Calculated properties

| Compound | Case | Method | Remark | Quadrupole coupling C_Q of ¹⁷O [MHz] | Field-gradient asymmetry η |
|---|---|---|---|---|---|
| low-density amorphous structure of InGaZnO₄ at 5.53 grams per cubic centimetre | O atom (bonded to 1 In and 2 Ga; 3.82 Å from the defect) at an O vacancy holding two H (charge 0; as two H on metals; the missing O was bonded to 1 Ga and 2 Zn; nearest metals Zn at 1.7 Å, Ga at 2.2 Å, Zn at 2.6 Å, Zn at 3.3 Å and Ga at 3.7 Å) | r2SCAN meta-GGA | such values missed their lab check; a learned potential made the glass; includes a lasting rearrangement of the glass | 5.06 | 0.52 |